Calculated properties

ScPtP (space group P-62m, hexagonal) | r2SCAN | net spin moment: 0.00 μB/atom
cadmium metaborate (space group P6₃, hexagonal) | HSE06 | net spin moment: 0.00 μB/atom